Simulation summary

reaction Ru(chd)(CO)3* → Ru(cyclo[CH2CHCHCHCHCH])(CO)3* + H* on Ru(10-11), chd: 1,3-cyclohexadiene / optB88-vdW//rev-vdW-DF2 (remark: this method puts whole depositions too far uphill) / energy change of the surface reaction, each species adsorbed on its own: -0.45 eV
hydroxylated m-ZrO2(-111) surface (4.5 bridging OH/nm²), reaction [C4H8O]H* + HfCl4 → [C4H8O]HfCl3* + HCl at a full inhibitor layer of butanal (bound by butanal + H* → C4H9O*; 3.0 per nm²), less one molecule per cell,, 1.33 nm² cell / HSE06-D3(BJ)//r²SCAN+rVV10 (remark: not checked against measurements) / energy of the separated products relative to the separated reactants: -0.79 eV
amorphous HfO2 with 6.7 OH/nm², reaction O-H* + HfCl4 → O-HfCl3* + HCl at a full inhibitor layer of hexanethiol (bound by HexSH + OH* → C6H13S* + H2O; 4.2 per nm²), less one molecule per cell,, 1.19 nm² cell / ωB97M-V//r²SCAN+rVV10 (remark: not checked against measurements; one patch of a glass that a learned potential made; the separated products may be too high) / energy of the separated products relative to the separated reactants: -1.29 eV
the reaction cyclo[C(CH3)CH2CH2CHCH]* → MeCpH* + H* on Ir(211), MeCpH: 1-methylcyclopentadiene / RPBE//rev-vdW-DF2 (remark: not checked against measurements) / energy change of the surface reaction, each species adsorbed on its own: -0.60 eV
surface step Ru(PF3)3(ads) → Ru(PF3)2(ads) + PF3(ads) on CsCl-structured RuSi(110) with mixed Ru/Si termination / optB88-vdW//rev-vdW-DF2 (remark: this method puts whole depositions too far uphill) / energy change of the surface reaction, each species adsorbed on its own: 0.09 eV
reaction Al(CH3)(Cp)* → Al(CH3)* + (Cp)* on Al/Sc-terminated Al3Sc(111) / RPBE//rev-vdW-DF2 (remark: this method puts whole depositions too far uphill) / energy change of the surface reaction, each species adsorbed on its own: -0.93 eV
Hf(NH)I2(ads) → HfNI2(ads) + H(ads) on HfN(100) with mixed Hf/N termination / optB88-vdW//rev-vdW-DF2 (remark: this method puts whole depositions too far uphill; the program warned about an electronic state) / energy change of the surface reaction, each species adsorbed on its own: -0.08 eV
the reaction (CH3)3CN* → CH3C(CH2)(CH3)N* + H* on Si-terminated Mo5Si3(110) / optB88-vdW//rev-vdW-DF2 (remark: not checked against measurements) / energy change of the surface reaction, each species adsorbed on its own: 0.08 eV